Calculated properties

At the r²SCAN level, 2H-silicon carbide (P63mc, no. 186) (started as wurtzite) shows a density of 3.223 g/cm^3, an avg. NN distance rNN of 1.882 Å, a length of lattice vector a of 3.075 Å, a length of lattice vector c of 5.047 Å and a shortest interatomic distance involving Si of 1.882 Å. When SiC (P63mc) is measured, the density is 3.214 g/cm³ (2H) and a = 3.081, c = 5.039 Å (α, wurtzite).